Calculated properties

hybrid DFT (HSE06) gives NaFeBi2O6 (R3) an E_f of -1.27 eV atom⁻¹.
DFT (PBEsol) predicts that Cu2SiSe3 (P2_1/c) (biaxially strained by -1.5% in the (001) plane) has a volume per atom of 19.8 Å³/atom.
DFT (PBEsol) predicts that Ta4RhNi (I422) (constrained to the Ta4RhSn lattice) has a bulk modulus of 143 GPa.
SevenNet-0 (machine-learned potential) gives Cs4AuH3 (Fmmm) a volume per atom of 38.1 Å³/atom.
HSE06+D3 predicts that C6H10ClNPbS2 (P-1) has a volume per atom of 12.1 Å³/atom.
mBEEF predicts that SrSiVSbO8 (P3) has a volume per atom of 13.6 Å³/atom.
DFT (PBEsol) gives LaZrCo2Ge2 (P-3m1) an E_f of -0.70 eV atom⁻¹.
DFT (PBEsol) gives PbAg2GeO4 (I222) a volume per atom of 14.5 Å³/atom.
rVV10 gives C4H12Br6O4Ta2 (P-1) (at p = 1.5 GPa) a lowest optical-branch frequency at the BZ center (negative for an imaginary mode) of 32.22 1/cm.
DFT (r2SCAN) gives TaNbNi2Si2 (Pmn2_1) (at p = 16 GPa) a volume per atom of 12.5 Å³/atom.
hybrid DFT (HSE06) predicts that Sc4In3N7 (I4/mmm) (at 6 GPa) has a 589 nm reflectivity of 24.47 %, a real part of the complex refractive index at 589 nm of 2.958, an extinction coefficient at 589 nm of 0.024, a real part of the complex refractive index at 193 nm of 2.691 and an extinction coefficient at 193 nm of 1.864.
hybrid DFT (HSE06) predicts that MgIn2SiN4 (I-42m) (biaxially strained by +2.4% in the (001) plane) has a cell length a of 4.896 Å, a c-axis lattice parameter of 8.708 Å, a D_calc of 5.378 g/cm³, a ⟨d_NN⟩ of 1.912 Å, a shortest Si–neighbor distance in the first coordination shell of 1.767 Å and a longest Si bond length in the first coordination shell of 1.767 Å.
HSEsol gives Sn2HfSe5S (Cm) a calculated energy band gap of 0.81 eV.
MACE-MPA-0 (machine-learned potential) predicts that PtNi2CuRu4 (P4mm) has a G_Hill of 105.8 GPa, a Young's modulus E in the Hill approximation of 278.7 GPa, an elastic stiffness constant C11 of 390.5 GPa, an elastic stiffness constant C12 of 175.4 GPa, an elastic stiffness constant C13 of 210.7 GPa and an elastic stiffness constant C33 of 316.8 GPa.
DFT (PBEsol) gives Ag2CdSiS2Se2 (C2) (biaxially strained by -1.6% in the (001) plane) a strong-absorption edge at α = 10 × 10⁴ cm⁻¹ of 2.263 eV, a 589 nm reflectivity of 27.67 %, a real part of the complex refractive index at 589 nm of 3.171, an extinction coefficient at 589 nm of 0.373, a real part of the complex refractive index at 193 nm of 2.075 and an extinction coefficient at 193 nm of 1.816.
r²SCAN+D3(BJ) gives SrAg2Te2 (P-3m1) a hole effective mass (harmonic mean over directions) of 0.263 m_e.